Compound; Functional; Magnitude of the transition state's imaginary frequency [cm-1]; O-H distance in the transition state (breaking bond) [Å]; C-O distance in the transition state (breaking bond) [Å]; O-H distance in the transition state (forming bond) [Å]
gas-phase reaction CF2C(OH)CHC(CF3)OH → CF2CCHC(CF3)O + H2O; PBE0-D3(BJ); 416; 1.616; 1.871; 1.012